First-principles data

| Compound | Space group | System | Functional | Calculated E_g [eV] | experiment |
|---|---|---|---|---|---|
| MgAgBi | P63mc | - | mBEEF | 0.00 | - |
| stannite Cu2CdSnS4 | #121 | +1.2% uniaxial strain along [001] | r2SCAN | 0.29 | unstrained Cu2CdSnS4 (I-42m): optical gap = 1.37 eV |
| In2TeS4 | #12 | - | LDA | 0.62 | - |
| ordered Sn0.25Si0.75 | #156 | -1% uniaxial strain along [0001] | HSE06 | 0.53 | - |